Simulation summary

According to ωB97M-V/SMD//B3LYP-D4 with 12 explicit outer waters plus a DLPNO-CCSD(T) correction found without them, the conversion of [Ge(OH)4] to [Ge(C2H2O3)(OH)2(H2O)] in water with uptake of C2H4O3 and release of H2O (ligand, in any protonation state: glycolate) (remark: not checked against measurements, and ωB97M-V/SMD's mean absolute error on binding constants is 1.8 log units) has a decimal logarithm of the equilibrium constant K at 25 °C of 3.2.